Computed values

Within r²SCAN with HSE06 band edges, gold at the silicon position (Au_Si) in 4H-SiC (on the 2b site with 4 C neighbours at a mean 1.89 Å, in the growth that favours it most, with chemical potentials relative to the elements of 0 eV for Au and -0.59 eV for Si) (remark: not checked against measurements) is found to have a formation energy with Fermi level at valence band top (charge +2) of 4.89 eV, a formation energy with Fermi level at valence band top (charge +1) of 5.20 eV, a formation energy with Fermi level at valence band top (charge 0) of 5.96 eV, a formation energy with Fermi level at valence band top (charge -1) of 7.71 eV, a formation energy with Fermi level at valence band top (charge -2) of 10.06 eV and a formation energy with Fermi level in mid gap of 5.96 eV.
the gas-phase reaction SnCl(NMe2)3 → SnCl(NMe2)2 + NMe2 was studied in a collision-limit estimate on PBE0-D3(BJ) (remark: not checked against measurements), where its log10 of an upper bound on the high-pressure rate constant in s⁻¹ (200 °C) equals -2.0, its log10 of an upper bound on the high-pressure rate constant in s⁻¹ (300 °C) equals 2.0 and its log10 of an upper bound on the high-pressure rate constant in s⁻¹ (400 °C) equals 4.8.
Within LAK + defect scattering theory, off-center C on the Al site in HfAl intermetallic [Cmcm, #63] (remark: not checked against measurements) is found to have a residual resistivity in the dilute limit (averaged over directions) of 43.3 μΩ cm per at.%.
thermal ALD of RhAl on Al/Rh-terminated RhAl(110) from Rh(CH2CHCH2)(CO)2, then Al(C2H5)3 (doses: 10 Pa for 2 s then 100 Pa for 10 s, with 5 s purges) was studied in a mean-field microkinetic model on RPBE//rev-vdW-DF2 (worse than guessing on published processes) (remark: this model missed its lab check; the model has no sink for the precursor's carbon, so any that stays limits growth; no growth of RhAl, with solid C favoured; that may be false, as this functional puts deposition too far uphill), where its net Al growth per cycle (400 °C) equals 0.00 atoms/nm² and its net Rh growth per cycle (400 °C) equals 0.00 atoms/nm².
cluster of 3 Pt atoms on Pt(111) (unreacted with the surface) was studied in RPBE (remark: the same calculation in r2SCAN+rVV10 missed its lab check), where its energy of the heaped or upright form less the flat-lying form equals 0.87 eV.
An O atom (bonded to 1 In and 2 Ga at 1.84 to 2.21 Å) in amorphous InGaZnO4 (defect-free, quenched sample 8) was studied in r²SCAN with semicore states (remark: such values missed their lab check; a learned potential made the glass), where its quadrupole coupling C_Q of ¹⁷O equals 6.27 MHz.
Within DFT (PBEsol), O at the coincidence interface of Cu(111) with N-terminated WC-type TaN(0001) (one solute atom per 0.66 nm², matched at 4:3 surface cells, rotated by 30°, TaN strained by -0.6% and -0.6%) (remark: the same calculation in r2SCAN missed its lab check; an idealized interface, with no sites tried inside the TaN; the fracture surfaces are metastable) is found to have a Rice-Wang change in the work of separation per solute atom (negative if embrittling) (solute on the TaN fracture surface) of -3.41 eV.
Within PBE0-D3(BJ)//ωB97X-D3(BJ), the gas-phase dissociative electron attachment e⁻ + Sn(OMe)2 → Sn(OMe)⁻ + OCH3 (remark: not checked against measurements) is found to have a thermochemical threshold energy at 0 K of 2.34 eV.
Within r²SCAN+rVV10, hydroxylated m-HfO2(001) (7.6 bridging OH/nm²) after adsorption of 3.8 HCl/nm² (1.05 nm² cell) (remark: from a provisional projection) is found to have a mean ICOHP of the intact back bonds to O before the modification (surface Hf bonded to 1 Cl of the added atoms) of -5.05 eV and a mean ICOHP of the intact back bonds to O after the modification (surface Hf bonded to 1 Cl of the added atoms) of -4.51 eV.
Within harmonic transition-state theory on optB88-vdW//rev-vdW-DF2, *Mo(NH3)Br2 → *Mo(HBr)(NH2)Br on β-Mo2N(001) (Mo/N termination) (remark: the same calculation in rev-vdW-DF2 missed its lab check on barriers) is found to have a log10 of the forward rate constant in s⁻¹ (200 °C) of -5.2, a log10 of the forward rate constant in s⁻¹ (300 °C) of -2.0, a log10 of the forward rate constant in s⁻¹ (400 °C) of 0.2 and a log10 of the backward rate constant in s⁻¹ (300 °C) of 9.0.
Within ωB97X-D3(BJ), gaseous Al(CH2CHCH2)(C2H5)2 is found to have a dipole moment of 0.60 D.
Within DFT (r2SCAN), the P–vacancy complex in Ru [P63/mmc, #194] (P next to 12 Ru, including the vacancy's formation, P taken from PH3 with release of H2) (remark: not checked against measurements) is found to have a solution energy (without zero-point energy) of 0.36 eV and a solution energy (with zero-point energy) of 0.14 eV.
4H-SiC:N (P63mc, 1.56% of Si sites, [N] = 7.6×10²⁰ cm⁻³) (periodic array of neutral dopants, site beside 4 C (quasi-cubic), at the undoped r2SCAN lattice, site symmetry m, no spin-orbit coupling) was studied in HSE06 on r²SCAN geometries (remark: not checked against measurements; another form is close in energy, and other methods may prefer it), where its dopant scattering potential for electrons (rms matrix element times cell volume, between states 1.18 Å⁻¹ apart and 0.00 eV from the band edge) equals 41 eV Å³.
Within ωB97M-V//ωB97X-D3(BJ), the gas-phase dissociation Mo(CO)2(PMe3)⁺ → Mo(CO)2⁺ + PMe3 (remark: not checked against measurements; far from the other functionals) is found to have a dissociation energy at 0 K of 2.57 eV.
the aqueous cleavage of the Hf-O bond of Hf(OH)3-OTi(OH)3 (a cluster model of doped or mixed HfO2) by HCl (3 further explicit waters, etchant at 1 mol/L, its parts already together, a path on which the metal first binds the new group) was studied in LC-ωPBE-D3(BJ)/SMD//B3LYP-D4 (remark: this method missed its lab check; the metal has fewer neighbors than in many solids, so may react far more easily than its film; the metal may hold too few waters; ωB97M-V's barriers on metals are below measured ones; forms with a further bridge, which can be much lower, were left out), where its Gibbs energy barrier at 25 °C (largest rise from the reactants or any minimum reached first) equals 78.1 kJ/mol and its log10 of the Eyring rate per bond in s⁻¹ (25 °C, 1 mol/L of preassociated etchant) equals -0.9.
Within DFT (r2SCAN), Cu substituting for Al at the Σ5 (310)[001] symmetric tilt grain boundary in θ-CuAl2 (substituting for Al 2.2 Å from the boundary plane, one antisite atom per 0.91 nm²) (remark: not checked against measurements) is found to have a segregation energy from a substitutional site in bulk CuAl2 (negative if bound) of -0.12 eV.
the gas-phase EI fragmentation pathway SnF3Cl + e⁻ → SnF3 + Cl⁺ + 2e⁻ was studied in r²SCAN-D4//ωB97X-D3(BJ) (remark: not checked against measurements), where its thermochemical threshold energy at 0 K equals 16.51 eV.
the reaction CCHCHC* → CHCHC* + C* on Mo(321) was studied in rev-vdW-DF2, where its C-C distance in the transition state (breaking bond) equals 2.08 Å, its magnitude of the transition state's imaginary frequency (rigid slab) equals 306 cm-1, its net Bader charge on the adsorbate in the transition state equals -2.36 e and its zero-point correction to the forward barrier equals -0.05 eV.
Ru migration by the vacancy mechanism in Ti3SiC2 [P63/mmc] (on Si's site, paired with a vacancy of Si) was studied in optB86b-vdW on r²SCAN geometries (remark: the same calculation in r2SCAN missed its lab check; a lower path may be missing; diffusion in real samples may be far faster), where its activation energy of diffusion with equilibrium vacancies (against bulk Si) equals 3.00 eV.
Within vdW-DF2, atomic N adsorbed on Ir(111), with a quarter layer of O in fcc hollows (2×2) (coverage 0.98 per nm²) is found to have a shortest bond from adsorbate N to surface Ir of 1.94 Å.
Within r²SCAN+rVV10 on rev-vdW-DF2 geometries, one Li atom on suspended single-layer 1H-TaS2 with two vertically aligned S vacancies, one per face (remark: this method missed its lab check; noisy, as this method makes the sheet falsely magnetic; a lower state that displaces an atom of the sheet isn't counted; a site away from the opening is lower) is found to have a binding energy (at its deepest site, against the free atom, positive if bound) of 3.21 eV and an energy relative to an adatom on the pristine sheet (at its deepest site) of 0.31 eV.
the reaction CHNH2* → NH2* + CH* on Al3Ta(110) was studied in non-spin-polarized r²SCAN+rVV10//rev-vdW-DF2 in VASP (remark: the same calculation in rev-vdW-DF2 missed its lab check; these minima needn't be the lowest), where its forward barrier from the local minimum just before the transition state equals 0.730 eV and its reverse barrier from the local minimum just after the transition state equals 1.789 eV.
the first transition state in the aqueous cleavage of the Ge-O bond of Ge(OH)3-OSiH3 (a cluster model of SiGe's oxide) by Cl⁻ (3 further explicit waters, etchant at 1 mol/L, associative path; at this point: Ge-Cl forms) was studied in ωB97M-V/SMD//B3LYP-D4, where its Ge-O Wiberg bond order (bond to the leaving group) equals 0.63, its intrinsic atomic orbital charge on the central Ge equals 1.68 e, its intrinsic atomic orbital charge on the leaving O equals -0.98 e and its Ge-Cl Wiberg bond order (forming bond) equals 0.28.
H_i migration in vanadium carbide VC [Fm-3m, #225] (no tunneling, under 1 bar of H2, as if the solution stayed dilute and no compound formed) was studied in PBEsol + harmonic transition-state theory on rescaled r²SCAN geometries and vibrations (remark: not checked against measurements; run without spin, though r2SCAN would give the crystal moments), where its log10 of the permeability in atoms/(m s) (100 °C) equals -5.4, its log10 of the permeability in atoms/(m s) (400 °C) equals 5.7 and its log10 of the permeability in atoms/(m s) (800 °C) equals 10.8.